Calculated properties

1. ZnCd5Te3SSe2 (Cm): DFT (PBEsol) S-wave velocity of the polycrystalline material 1.658 km/s, elastic-constant Debye temperature T_D 180.0 K
2. ZnScAlSe3Te (P1): DFT (PBEsol) S-wave velocity of the polycrystalline material 1.678 km/s, elastic-constant Debye temperature T_D 187.3 K
3. Gd3RbNa2S6 (C2/m): DFT (PBEsol) S-wave velocity of the polycrystalline material 2.433 km/s, elastic-constant Debye temperature T_D 277.1 K
4. GeSi4 (C2/m): r2SCAN meta-GGA S-wave velocity of the polycrystalline material 4.742 km/s, elastic-constant Debye temperature T_D 569.2 K
5. Mo2TaN (C2/m): HSE06 hybrid DFT S-wave velocity of the polycrystalline material 3.357 km/s, elastic-constant Debye temperature T_D 471.4 K
6. Sc4As3Te (Cmmm): HSE06 hybrid DFT S-wave velocity of the polycrystalline material 3.377 km/s, elastic-constant Debye temperature T_D 400.4 K
7. ReCoB2 (Amm2): HSE06 hybrid DFT S-wave velocity of the polycrystalline material 3.561 km/s, elastic-constant Debye temperature T_D 573.8 K
8. Zn3RuCu2Ti6 (Cmmm): PET-OMat-S (machine-learned potential) S-wave velocity of the polycrystalline material 2.597 km/s, elastic-constant Debye temperature T_D 351.5 K
9. BiLi4RbCsSb (Pmm2): DFT-LDA S-wave velocity of the polycrystalline material 1.695 km/s, elastic-constant Debye temperature T_D 181.9 K
10. Cs3H2F (Immm): DFT (PBEsol) S-wave velocity of the polycrystalline material 1.459 km/s, elastic-constant Debye temperature T_D 157.1 K
11. CuLiPd6Pt4 (I4/mmm): SevenNet-0 (machine-learned potential) S-wave velocity of the polycrystalline material 1.962 km/s, elastic-constant Debye temperature T_D 268.1 K
12. PtCs2S2 (Immm): DFT (PBEsol) S-wave velocity of the polycrystalline material 1.673 km/s, elastic-constant Debye temperature T_D 183.3 K
13. HgZn4TeS4 (P1): PET-OMAD-S (machine-learned potential) S-wave velocity of the polycrystalline material 2.240 km/s, elastic-constant Debye temperature T_D 267.2 K
14. V3TiO6 (R3): DFT (PBEsol) (remark: doubtful) S-wave velocity of the polycrystalline material 4.216 km/s, elastic-constant Debye temperature T_D 662.6 K
15. Sr2Li3NaSe4 (Cm): PET-MAD-S 1.6 (machine-learned potential) S-wave velocity of the polycrystalline material 2.516 km/s, elastic-constant Debye temperature T_D 286.4 K
16. Al4NP3 (Cm): GFN1-xTB (tight binding) S-wave velocity of the polycrystalline material 3.959 km/s, elastic-constant Debye temperature T_D 491.0 K
17. SnZn2Te2Se2 (P2): DFT (PBEsol) S-wave velocity of the polycrystalline material 1.879 km/s, elastic-constant Debye temperature T_D 205.5 K
18. InFeVBr6 (P312): DFT (PBEsol) (remark: not the ground state) S-wave velocity of the polycrystalline material 1.381 km/s, elastic-constant Debye temperature T_D 149.8 K
19. Ag2GeTe2S (Cmc2_1): MACE-MPA-0 (machine-learned potential) S-wave velocity of the polycrystalline material 1.318 km/s, elastic-constant Debye temperature T_D 144.2 K
20. Al3P2As (I-4m2): DFT-LDA S-wave velocity of the polycrystalline material 4.024 km/s, elastic-constant Debye temperature T_D 484.8 K
21. Al2Cu2S3Te (C2): DFT-LDA S-wave velocity of the polycrystalline material 2.764 km/s, elastic-constant Debye temperature T_D 342.2 K
22. YAgTeSe (Cmm2): DFT (PBEsol) S-wave velocity of the polycrystalline material 1.925 km/s, elastic-constant Debye temperature T_D 216.9 K
23. Ga12RuFe3 (Amm2): PET-OMat-S+D3(BJ) (machine-learned potential) S-wave velocity of the polycrystalline material 3.054 km/s, elastic-constant Debye temperature T_D 400.2 K
24. SnMg2SiO6 (R3): r2SCAN meta-GGA S-wave velocity of the polycrystalline material 4.633 km/s, elastic-constant Debye temperature T_D 712.7 K